Computed values

| formula | system | functional | remark | Arrhenius activation energy of molecular desorption (400 °C) [eV] | log10 of the rate constant of molecular desorption in s⁻¹ (250 °C) | log10 of the rate constant of molecular desorption in s⁻¹ (400 °C) | log10 of the rate constant of molecular desorption in s⁻¹ (550 °C) |
|---|---|---|---|---|---|---|---|
| hydroxylated monoclinic HfO2(-111), with 2.3 terminal OH and 2.3 bridging OH per nm² | MoO2Cl2 adsorbed on a full inhibitor layer of (dimethylamino)trimethylsilane (bound by SiMe3(NMe2) + H* → SiC3H9* + C2H7N; 3.1 per nm²), less one molecule per cell,, 1.31 nm² cell | transition-state theory on HSE06-D3(BJ)//r²SCAN+rVV10 | not checked against measurements; the reference layer relaxed to a lower form; with estimated vibrations | 1.97 | -2.0 | 2.3 | 5.0 |